{"compound": "zinc orthotitanate", "space_group": "Imma", "system": "Co interstitial", "method": "r²SCAN, against HSE06's band edges", "defect's deepest level, from the nearer band edge [eV]": 1.55}
{"compound": "CuAl5S8", "space_group": "F-43m", "system": "P substitutional on S", "method": "r²SCAN, against HSE06's band edges", "defect's deepest level, from the nearer band edge [eV]": 0.41, "dopant acceptor level above the valence-band top [eV]": 0.41}
{"compound": "Ga2BiP", "space_group": "I-42d", "system": "Be substitutional on Ga", "method": "a hydrogen-like model (on r²SCAN's band mass)", "remark": "a hydrogen-like estimate", "defect's deepest level, from the nearer band edge [eV]": 0.01, "Be's acceptor level above the valence-band top [eV]": 0.01}
{"compound": "InAsSe3", "space_group": "Cmc21", "system": "H interstitial", "method": "r²SCAN+rVV10, against HSE06's band edges", "defect's deepest level, from the nearer band edge [eV]": 0.48, "defect's donor level, below the conduction-band bottom [eV]": 0.48, "defect's acceptor level, above the valence-band top [eV]": 0.74, "formation energy of interstitial H⁺ at the valence-band top [eV]": 0.60}
{"compound": "Bi4As2Se3", "space_group": "P-3m1", "system": "interstitial H", "method": "a hydrogen-like model (on r²SCAN+rVV10's band mass)", "remark": "a hydrogen-like estimate", "defect's deepest level, from the nearer band edge [eV]": 0.00, "defect's donor level, below the conduction-band bottom [eV]": 0.00}
{"compound": "rutile TiO2", "space_group": "P42/mnm", "system": "interstitial Zn", "method": "r²SCAN, against HSE06's band edges", "defect's deepest level, from the nearer band edge [eV]": 0.14}
{"compound": "Al2GeTe", "space_group": "I-42d", "system": "Mg substitutional on Al", "method": "r²SCAN, against HSE06's band edges", "defect's deepest level, from the nearer band edge [eV]": 0.50, "Mg's acceptor level above the valence-band top [eV]": 0.50}
{"compound": "As2Te2Se", "space_group": "R-3m", "system": "H interstitial", "method": "r²SCAN+rVV10, against HSE06's band edges", "remark": "relaxed again to a volume 8% larger than its try's", "defect's deepest level, from the nearer band edge [eV]": 0.37, "defect's donor level, below the conduction-band bottom [eV]": 0.37, "defect's acceptor level, above the valence-band top [eV]": 0.45, "formation energy of interstitial H⁺ at the valence-band top [eV]": 1.12}